Calculated properties

| compound | space group | case | functional | remark | ΔE relative to the R3̄m configuration [meV atom⁻¹] |
|---|---|---|---|---|---|
| Zr₃TaSe₈ | C2/m, No. 12 | - | OFR2 | doubtful: it includes the strain energy of another functional's geometry | 0.073 |
| Y₂BiTe | P4/mmm, No. 123 | - | SevenNet-0 (machine-learned potential) | - | 24.38 |
| Na₂BrI | P4/mmm, No. 123 | ordered P2/m structure with 67% unlike-atom pairs | DFT (PBEsol) | - | 11.91 |
| ThBi | Pm-3m | - | HSEsol+SOC | doubtful: it includes the strain energy of another functional's geometry | -365.4 |